{"compound": "single Ru atom adsorbed on Ru(0001) with 3.9 preadsorbed C atoms per nm²", "system": "supercell area of 1.02 nm²", "method": "rev-vdW-DF2", "remark": "this method missed its lab check on clean surfaces; the search may have missed a lower arrangement of the layer", "E_f vs. bulk Ru [eV]": 1.50, "change in adsorption energy relative to the clean surface (positive = weaker binding) [eV]": 0.16}
{"compound": "interstitial O in amorphous InGaZnO4 of low density (5.53 g/cm³)", "system": "at a site where it rests at charge 0 as a peroxide ion, with O bonded to Ga at 1.86 Å, and O bonded to Zn at 2.12 Å, Zn at 2.14 Å, In at 2.22 Å, Fermi level at the conduction band minimum, against ½O2", "method": "r²SCAN", "remark": "a learned potential made the glass; not checked against measurements, and a related check on crystals missed; one site in one model", "formation energy in charge state 0 [eV]": 0.55, "formation energy in charge state -2 [eV]": -0.53}
{"compound": "SiI3 on the Si-terminated (111) surface of CoSi2", "method": "RPBE//rev-vdW-DF2", "remark": "the same calculation in rev-vdW-DF2 missed its lab check; some starts fell apart, so it may be short-lived", "formation energy relative to HI(g), SiH4(g) and H2(g) [eV]": -2.16}
{"compound": "Ni(CO) adsorbed on Si-terminated NiSi2(111)", "method": "rev-vdW-DF2", "remark": "this method missed its lab check", "formation energy w.r.t. Ni(s) + CH4(g) + H2O(g) + H2(g) [eV]": 0.94}
{"compound": "CH2CHC* on Rh(211)", "method": "RPBE//rev-vdW-DF2", "remark": "the same calculation in rev-vdW-DF2 missed its lab check", "reaction energy of formation from gaseous CH4 and gaseous H2 [eV]": 3.30}
{"compound": "CHCCH adsorbed on W(110)", "method": "optB88-vdW//rev-vdW-DF2", "remark": "the same calculation in rev-vdW-DF2 missed its lab check", "reaction energy of formation from gaseous CH4 and gaseous H2 [eV]": 1.96}
{"compound": "CH3CHCHC* on Mo(110)", "method": "rev-vdW-DF2", "remark": "this method missed its lab check", "reaction energy of formation from gaseous CH4 and gaseous H2 [eV]": 2.42}